DFT results

Mo on Hf's site in a stack of monoclinic HfO2(010) between Mo(110) electrodes, 10.4 Å from the electrode's outer plane at interface 1, in the monoclinic HfO2, at a site bonded to 7 O, 9.4×10¹³ per cm² / DFT-r2SCAN (remark: one site in one model; another charge is nearly as low) / defect charge state with EF aligned to the electrode Fermi level -1 e / electrons donated by the defect to the electrode (Bader) -0.23 / Bader charge of the Mo atom 1.96 e / nearest-neighbour distance of the Mo atom (Mo–O) 2.020 Å